First-principles data

With HSE06 on r2SCAN+rVV10 geometries, we obtain for a free-standing (100) film of 8 cation layers cut from polar orthorhombic (Pca21) HfO2 (polar axis c, with 2 H2O taken up on each face per 25 Å² cell) (remark: not checked against measurements; sensitive to the arrangement of H; the k-mesh can miss a band edge) an electron affinity (EA) based on the bulk conduction band edge, averaged over the top and bottom surfaces of 0.83 eV.